DFT results

Within PET-OMAD-S (machine-learned potential), HfGe in P6_3/mmc (wurtzite starting geometry) is found to have a V/N of 24.0 Å³ per atom.
Within HSE06, VPbO2 in R-3m (uniaxial strain ∥ [11-20]: -1%) is found to have a calculated E_gap of 0.00 eV.
Within OFR2, Hf2VNbN4 in P3m1 (at the lattice parameters of Hf2TaNbN4) is found to have a near-Fermi-level density of states (DOS, window half-width ≈ 0.2 eV) of 0.384 states/eV per atom.
Ti2Rh4SiGe in Cmmm was studied in WC, where its V/N equals 13.8 Å³ per atom.
Hf3ZrB2S2 in P3m1 was studied in MACE-MPA-0 (machine-learned potential), where its minimum optical phonon frequency ω_min at the Γ point (imaginary modes negative) equals 63.84 1/cm.
Within PBEsol, BaSrCdF6 in Imm2 is found to have a low-frequency dielectric constant of 9.7.
Ge5SnS5Te in P3m1 was studied in LDA (remark: doubtful: the gap is so narrow that the bands may be crossed or inverted), where its calculated minimum direct band gap equals 0.709 eV.
Within optB88-vdW, Cu2GeSeTe2 in Cmc2_1 is found to have a near-Fermi-level density of states (DOS, window half-width ≈ 0.4 eV) of 0.302 states/eV per atom.